{"formula": "strontium orthosilicate", "sg": "Pna21, No. 33", "xc": "r²SCAN", "bulk modulus K [GPa]": 88}
{"formula": "GeS2Sn", "sg": "P21/c, No. 14", "case": "temperature: 600, bands: hse06, carriers: electrons, doping: 19", "xc": "strained cells' levels (r2SCAN, without spin-orbit coupling)", "CBM deformation potential E_def [eV]": 4.3}
{"formula": "KNaZn2As2", "sg": "P-3m1", "case": "(0001) surface", "xc": "r2SCAN+rVV10", "ionization potential (IP) [eV]": 2.43}
{"formula": "B20 GaPd", "case": "(110)-oriented surface", "xc": "r²SCAN", "WF [eV]": 4.71}
{"formula": "BCuF5", "sg": "P-1, No. 2", "xc": "r2SCAN+U+rVV10", "largest atomic magnetic moment [μB]": 0.80, "saturation magnetisation μ_0M_s [T]": 0.00, "magnetic energy difference ΔE = E_other − EFM (lowest-energy other order) [meV per magnetic atom]": -12}
{"formula": "Nd3Au3As4", "sg": "I-43d", "case": "(321) surface", "xc": "r²SCAN", "remark": "may be polar", "surface energy [J m-2]": 0.90}
{"formula": "LiMnN2", "sg": "I-42d, No. 122", "case": "(112)-oriented surface", "xc": "r²SCAN", "surface energy [J m-2]": 1.18}
{"formula": "Al9Fe3Sr2", "sg": "Cmcm, No. 63", "xc": "r²SCAN", "net magnetization [Bohr magnetons per atom]": 0.00}